Compound, Symmetry, Method, Remark, ΔEf [eV per atom]
rhombohedral Zr2GaP, R-3m, r2SCAN+SOC, -, -1.06
monoclinic La2CrMoO8, C2, DFT (PBEsol), -, -2.69
trigonal ScNi2P2, P-3m1, DFT (r2SCAN), -, -0.99
cubic Cs2SrMnBr6, Fm-3m, r2SCAN+rVV10, -, -2.13
orthorhombic SrAl2Se4, Cccm, DFT (PBEsol), -, -1.25
GaAl3P3As, Pmm2, DFT (r2SCAN), -, -0.66
TaZnNi, P63/mmc, DFT-LDA, -, -0.18
tetragonal Pt2Ni2AgIrAl6, I4mm, PET-OMat-S (machine-learned potential), -, -0.68
Ca3ZnAg2, P4/mmm, DFT (PBEsol), -, -0.26
rhombohedral HfSeH2, R3m, DFT-LDA, -, -0.94
Zn2AlBiO6, R3, r2SCAN+D3(BJ)-ATM, doubtful: it includes the strain energy of another functional's geometry, -1.79
hexagonal CuCNTe, P6_3mc, WC, -, 0.38